ZrCoPtZn (F-43m, no. 216) | MACE-MPA-0 (machine-learned potential) (remark: without LO-TO splitting) | top zone-centre optical mode 200 cm^-1
HfZr4Se10 (P-3m1), +3% uniaxial strain along [11-20], other dimensions held | rVV10 (remark: without LO-TO splitting) | top zone-centre optical mode 239 cm^-1